Calculated properties

Compound & Space group & Case & Method & Remark & Result \\
\hline
gaseous CF3CH2OH & - & name: 2,2,2-trifluoroethanol & PBE0-D3(BJ)//ωB97X-D3(BJ) & - & vertical ionization energy 11.51 eV; IE_ad 10.78 eV \\
metathesis reaction SiH$_{2}$Cl$_{2}$ + SiH$_{3}$N(CH$_{3}$)$_{2}$ → SiHCl$_{2}$N(CH$_{3}$)$_{2}$ + SiH$_{4}$ in the gas phase & - & - & ωB97X-D3(BJ) & - & Si–H bond distance (reacting bond, first reactant) 1.47 Å; MBO(Si–H) for the reacting bond in the first reactant 0.94; Hirshfeld charge of Si in the first reactant 0.35 e; R_Si–N (reacting bond in reactant 2) 1.72 Å; MBO(Si–N) for the reacting bond in the second reactant 1.11; charge on the silicon centre in the second reactant by Hirshfeld partitioning 0.34 e \\
bare Ru(0001) & - & reaction [C2H2N3]H* + HfCp(NMe2)3 → [C2H2N3]Hf(C5H5)(NMe2)2* + HNMe2 (HfCp(NMe2)3 = (cyclopentadienyl)tris(dimethylamido)hafnium) at a full inhibitor layer of 1,2,4-triazole (bound by triazole → C2H3N3*; 3.8 per nm²), 1.57 nm² cell & r²SCAN+rVV10 & - & QTAIM charge of the reacting H atom at the transition state 0.48 e; QTAIM charge of the reacting Hf atom at the transition state 2.42 e \\
hydroxylated α-Al$_{2}$O$_{3}$ substrate, (0001) face, bridging OH site density 15.3 nm⁻² & - & reaction O-H* + SiHCl3 → O-SiHCl2* + HCl (first ligand exchange), 1.37 nm² cell & r²SCAN+rVV10 & not checked against measurements & E$_{ads}$ of the unreacted molecule (negative = bound) -0.45 eV; reaction energy from separated reactants to separated products -0.26 eV; energy of the separated products relative to the separated reactants, at the best site found -0.51 eV \\
methylated silica glass (SiCOH) with equal numbers of methyl groups and Si atoms (simulation cell Si$_{22}$C$_{22}$O$_{33}$H$_{66}$) & - & reaction Si-CH3 + HF → Si-F + CH4 of one molecule with one Si-CH3 bond, at one 1.84 Å bond picked as typical, with the attacked Si bonded to 3 O and 1 C, and the leaving C to 3 H and 1 Si at angles of 110°, 111° and 112° to the bond, at the transition state & r²SCAN+rVV10 & the glass is a bond-switching model & ν$_{imag}$ (rest of the glass frozen) 685 cm^-1; Si(attacked)–C(leaving) distance 2.08 Å; Si–F distance (attacked atom to the molecule's F) 1.99 Å; F(molecule)–H(transferred) distance 1.24 Å; C(leaving)–H(transferred) distance 1.29 Å \\
BN & F-43m & Be on B's site & DD-RSH-CAM & a further charge may be stable; this method missed its lab check & highest stable charge state 0.00 e; minimum stable charge state -1 e \\
cluster of 4 Cu atoms on Si(100)-(2×1) whose dimers each bear one NH$_{2}$ group and one H atom, with the NH$_{2}$ groups confined to one side of the row & - & unreacted with the surface & rev-vdW-DF2 & the same calculation in r2SCAN+rVV10 missed its lab check; may include a change of the surface itself; an atom lies within the surface; rests on an intact structure that is metastable against reacting with the surface & energy of the heaped or upright form less the flat-lying form 0.01 eV \\
non-crystalline In-Zn oxide of metal composition In:Zn = 2:1 & - & In atom (bonded to 5 O; 3.92 Å from the defect) at interstitial H (charge -1; as H on metal; nearest metals In at 1.9 Å, In at 2.1 Å, In at 3.6 Å, In at 3.7 Å and In at 3.8 Å) & DFT (r2SCAN) & not checked against measurements; a learned potential made the glass; usually not the lowest form at this charge; without the cell's charged background, about 0.2 eV higher per unit of positive charge; with the core hole its sign may differ & initial-state chemical shift of the In 1s binding energy from its mean in the defect-free film -0.03 eV; In 1s binding energy shift in the initial-state approximation, relative to the same atom without the defect 0.01 eV \\
organosilica glass (SiCOH) with Si:CH3 = 3:1 (model composition Si$_{30}$C$_{10}$O$_{55}$H$_{30}$) & - & reaction Si-CH3 + H2O → Si-OH + CH4 of one molecule with one Si-CH3 bond, mean over 3 typical bonds & PBE0-D3(BJ) on r²SCAN+rVV10 geometries & barely checked against measurements; the glass is a bond-switching model; probably about 0.2 eV too low, to judge by coupled cluster on molecules & ΔE‡ (relative to the separated gas molecule and glass) 1.86 eV; transition-state energy above the molecule's lowest state beside the bond 2.23 eV \\
Ti(NH2)I4 adsorbed on N/Ti-terminated TiN(100) & - & - & rev-vdW-DF2 & - & N–H bond length in the adsorbate 1.03 Å \\
e + InFI → I + InF+ + 2e (dissociative ionization, gas phase) & - & - & PBE0-D3(BJ)//ωB97X-D3(BJ) & not checked against measurements & 0 K thermochemical threshold energy 10.77 eV \\
Mo_Zr defect 4.6 Å beneath the Si-terminated (021) surface of ZrSi$_{2}$ & - & axes c < a < b & BEEF-vdW on rescaled rev-vdW-DF2 geometries & the same calculation in rev-vdW-DF2 missed its lab check on pure metals & reaction energy ΔE for host + Mo(s) → Mo-substituted host + Zr(s) 1.75 eV \\